HSE06+D3 gives C4 O1 S5 in Pc (pressurized to 2 GPa) a mean electron effective mass of 1.35 electron masses. DFT (r2SCAN) predicts that In5SnAsP2Te in P1 has a mean electron effective mass of 0.03 electron masses. mBEEF predicts that Nb2Se5 (niobium selenide) in Pmmn has a mean electron effective mass of 0.52 electron masses. DFT-PBEsol predicts that ordered Cd0.8Zn0.2S in I-4m2 has a mean electron effective mass of 0.12 electron masses. DFT (r2SCAN) predicts that MgCd2Te3 (magnesium cadmium telluride) in C2 (shear strain of +4.5% between the [100] and [010] directions) has a mean electron effective mass of 0.10 electron masses. DFT-PBEsol predicts that Cd7 Mg1 S4 Se4 in P3m1 has a mean electron effective mass of 0.10 electron masses. rVV10 predicts that CO2 (carbon dioxide) in P42/mnm (pressurized to 1 GPa) has a mean electron effective mass of 0.73 electron masses. TASK predicts that Mg5BeNiS8 (magnesium beryllium nickel sulfide) in Immm (remark: doubtful) has a mean electron effective mass of 0.60 electron masses. hybrid DFT (HSE06) gives intermetallic BaTiIrGa in F-43m (remark: doubtful) a mean electron effective mass of 0.68 electron masses. rVV10 gives C10H5ClS3 in P-1 a mean electron effective mass of 2.72 electron masses. r2SCAN+rVV10 predicts that Bi2 Ga2 S3 Te3 in Pm (remark: doubtful: the gap is so narrow that the bands may be inverted) has a mean electron effective mass of 0.19 electron masses. DFT-PBEsol predicts that NaHSe (sodium hydrogen selenide) in P21/m (shear strain of +0.75% between the [001] and [010] directions) has a mean electron effective mass of 0.26 electron masses. rev-vdW-DF2 predicts that CF4 (carbon tetrafluoride) in Fdd2 has a mean electron effective mass of 0.68 electron masses. DFT-PBEsol predicts that CsK2Au3C6 (cesium potassium gold carbide) in C2/m has a mean electron effective mass of 0.39 electron masses. r2SCAN+rVV10 gives O8 S2 Sn1 in C2/m (pressurized to 2 GPa) a mean electron effective mass of 0.69 electron masses. DFT (r2SCAN) predicts that ordered MgSb0.5As1.5 in Cmc21 has a mean electron effective mass of 0.39 electron masses. mBJ gives AgAuCaO2 (silver gold calcium oxide) in C2/c a mean electron effective mass of 0.87 electron masses. r2SCAN+D3(BJ) gives C7H4I2Se in P21/m (at the lattice parameters of C7H4Br2Se) (remark: doubtful) a mean electron effective mass of 1.53 electron masses. rev-vdW-DF2 predicts that O4 Pt1 Si2 in P21/c (uniaxial strain ∥ [100]: -1%) has a mean electron effective mass of 0.67 electron masses. DFT-PBEsol gives Ag2ZnF4 (silver zinc fluoride) in Aem2 a mean electron effective mass of 0.63 electron masses. BEEF-vdW gives Cd2 Pb2 S1 Se3 in Cm (remark: doubtful) a mean electron effective mass of 0.21 electron masses. HISS+SOC gives TlZn2I5 (thallium zinc iodide) in C2 a mean electron effective mass of 1.12 electron masses. DFT (LDA) predicts that Al3 F4 S4 Sc1 in P3m1 (at the lattice parameters of Al3GaS4F4) has a mean electron effective mass of 0.97 electron masses. rVV10 gives C4H9NO4Se in Pc (pressurized to 4.5 GPa) a mean electron effective mass of 1.86 electron masses. r2SCAN+rVV10 gives TiSnPtS6 in Cm (remark: doubtful) a mean electron effective mass of 1.45 electron masses. DFT-PBEsol gives Cd2Al3GaTe8 (cadmium aluminum gallium telluride) in C2 (at the lattice parameters of Mg2Al3GaTe8) a mean electron effective mass of 0.41 electron masses. r2SCAN+D3(BJ) gives CTe2 (carbon ditelluride) in Pbcn (remark: doubtful) a mean electron effective mass of 0.70 electron masses. DFT-PBEsol gives Au2 Rb2 S5 Se1 in C2 a mean electron effective mass of 0.53 electron masses. rev-vdW-DF2 predicts that S2 Sc2 Se1 in R-3m has a mean electron effective mass of 0.77 electron masses. rSCAN predicts that As1 In1 S3 Se1 in P1 (at the lattice parameters of InPS3Se) has a mean electron effective mass of 0.74 electron masses. r2SCAN+rVV10 gives ZnCoAl4O8 (zinc cobalt aluminum oxide) in F-43m a mean electron effective mass of 2.97 electron masses. DFT-PBEsol gives Ba2PbZr2O7 (barium lead zirconium oxide) in I4/mmm (pressurized to 10 GPa) a mean electron effective mass of 0.53 electron masses.